DFT results

With r2SCAN+rVV10//rev-vdW-DF2, we obtain for the reaction Al(CH3CH(CH2)CH3)2(EtCp)* → Al(CH3CH(CH2)CH3)2* + (EtCp)* on Al/Co-terminated CoAl(110) (remark: this method puts whole depositions too far uphill; the program warned about an electronic state; the slab's lower magnetic state isn't used) a reaction energy (each species adsorbed separately) of -0.08 eV. Calculations on a substitutional titanium dopant in c-Si (neutral, 1e20 defects/cm³) with HSE06 (partly with r2SCAN force constants) + T-matrix and Boltzmann transport (remark: the same calculation in r2SCAN missed its lab check; from a small supercell, whose images affect the defect strongly) yield a lattice thermal conductivity at 200 K of 112 W/(m K), a lattice thermal conductivity at 400 K of 61.7 W/(m K) and a lattice thermal conductivity at 600 K of 43.8 W/(m K). Calculations on the reaction Ti(CH3)(Cp)* → Ti(Cp)* + CH3* on Si-terminated TiSi(210) (axes b < c < a) with harmonic transition-state theory on RPBE//rev-vdW-DF2 yield a log10 of the forward rate constant in s⁻¹ (200 °C) of 2.6, a log10 of the forward rate constant in s⁻¹ (300 °C) of 4.6, a log10 of the forward rate constant in s⁻¹ (400 °C) of 6.0 and a log10 of the backward rate constant in s⁻¹ (300 °C, per site at unit coverages) of 10.2. Calculations on Pca21-phase HfO2 with W on 12.5% and vacancies on 6.25% of the cation sites, the vacancies compensating the dopant charge (stress-free, one quasi-random Hf26W4O64 cell) with r2SCAN+rVV10 yield a mean static permittivity (at fixed strain) of 24.2, a static permittivity along the long axis a (at fixed strain) of 20.4, a static permittivity along b (at fixed strain) of 26.0 and a static permittivity along the polar axis c (at fixed strain) of 26.4. With r2SCAN + T-matrix and Boltzmann transport, we obtain for a substitutional magnesium dopant in diamond-cubic Ge (charge -2, no free-carrier scattering, 1e20 defects/cm³, 300 K, relaxation-time approximation) (remark: this method missed its lab check on dopants that give free carriers) a phonon frequency (below which 50% of the heat is carried) of 1.1 THz and a phonon mean free path (below which 50% of the heat is carried) of 490 nm. With LAK on r2SCAN geometries, we obtain for an O atom (bonded to 2 In and 1 Zn at 1.87 to 2.14 Å) in low-density a-InGaZnO4 model with ρ = 5.53 g·cm⁻³ (defect-free, quenched sample 5) (remark: such values missed their lab check; a learned potential made the glass) a quadrupole coupling C_Q of ¹⁷O of 3.25 MHz. Calculations on an antiparallel bilayer of SnS2 midway between AbC AcB and AbC BaC stacking (at +4% biaxial strain, sites lettered from the bottom, anions in capitals) with rev-vdW-DF2 (remark: not checked against measurements; sensitive to the choice of valence shells) yield an energy relative to AbC AcB stacking of 26.13 meV per unit cell and an interlayer spacing between the facing atomic planes of 2.988 Å. With ωB97M-V//ωB97X-D3(BJ), we obtain for the gas-phase dissociation Mo(CO)4(PMe3) → Mo(CO)4 + PMe3 (remark: not checked against measurements) a bond dissociation energy at 0 K of 1.80 eV. Calculations on nitrogen at the Σ3 (111)[1-10] symmetric tilt grain boundary in fcc rhodium (most stable site, one solute atom per 0.75 nm²) with r2SCAN meta-GGA yield a shortest N-Rh distance from the solute of 2.00 Å, a Bader charge of the N solute of -0.91 e and a Voronoi volume of the N solute of 8.0 Å³. Calculations on the first transition state in the aqueous cleavage of the Si-O bond of Si(NH2)(OH)2-OSiH3 (a cluster model of silicon oxynitride) by acid hydrolysis with H3O⁺ (3 further explicit waters, etchant at 1 mol/L, associative path; at this point: Si-O forms) with B3LYP-D4/C-PCM yield a Si-O distance (bond to the leaving group) of 1.623 Å, a magnitude of the imaginary frequency of 135 cm-1, a Si-O distance (forming bond) of 2.336 Å and an angle between the forming bond and the bond to the leaving group of 83 degrees. With ωB97M-V//ωB97X-D3(BJ), we obtain for gaseous Ag(MeCp) (name: (methylcyclopentadienyl)silver) a change in the cation's energy on relaxing from the neutral's geometry (the cation is rearranged) of -0.38 eV and a change in the anion's energy on relaxing from the neutral's geometry of -0.15 eV. Calculations on gaseous AlMe(vinyl) (name: methyl(vinyl)aluminium) with binary-encounter-Bethe (BEB) theory on Hartree-Fock orbitals with an ωB97M-V threshold (remark: not checked against measurements) yield a total electron-impact ionization cross section at 50 eV of 11.3 Å², a total electron-impact ionization cross section at 70 eV of 11.5 Å², a total electron-impact ionization cross section at 100 eV of 10.9 Å², a total electron-impact ionization cross section at 200 eV of 8.24 Å², a total electron-impact ionization cross section at 500 eV of 4.67 Å² and a total electron-impact ionization cross section at 1000 eV of 2.79 Å².